Simulation summary

DFT (PBEsol) run on GaAl3O6 [R3], Zn substituting for Al (site 1 of 3), 1 in 12 finished: substitution energy = 6.17 eV
DFT (PBEsol) run on In2GaAs3 [P3m1], (11-20) surface, 6.3 Å film finished: calculated smallest direct gap = 0.716 eV
DFT (r2SCAN) run on NbC [P63/mmc], (10-10) surface, 10.8 Å film finished: density of states within about 0.2 eV of the Fermi level = 0.448 states/eV per atom
DFT (PBEsol) run on tetragonal CdHg3Se4 [P-42m, no. 111], neutral vacant Cd site, referenced to the elemental phases, 32 atoms per supercell, biaxial ε∥ = -0.5% in (001) finished: formation energy = 2.62 eV
DFT (PBE) run on In2AlPAs2 [P3m1], (11-20) surface, 4.2 Å film finished: surface energy = 0.45 J/m²
DFT (r2SCAN) run on (110) tetragonal AlN2Sc surface [P4/mmm, no. 123], d_slab = 6.4 Å finished: ionization potential = 3.71 eV
DFT (PBEsol) run on (100) tetragonal CGe2Si3 surface [I-4m2, no. 119], d_slab = 3.6 Å finished: surface energy = 0.90 J/m²
DFT (PBEsol) run on (110) tetragonal Ga2N5Sc3 surface [I4/mmm, no. 139], d_slab = 4.4 Å finished: surface energy = 1.09 J/m²
DFT (r2SCAN) run on BaCdSbF [P4/nmm], (100) surface, 4.6 Å film finished: electron affinity = 2.69 eV
DFT (PBE) run on YAl3N4 [Cm], C substituting for N (site 3 of 8), 6.25% C finished: net spin moment of the cell = 1 μB, largest spin moment on one atom = 0.207 μB
DFT (LDA) run on monoclinic AgCu2Rh [P2/m, no. 10] (remark: doubtful: it includes the strain energy of another functional's geometry) finished: energy of mixing from RhCu3 and RhAg3 in the Cmmm structure = 81.86 meV/atom
DFT (PBEsol) run on Ga3In3S2SeTe3, two-dimensional (2D) nanosheet (remark: doubtful) finished: ionization potential = 4.68 eV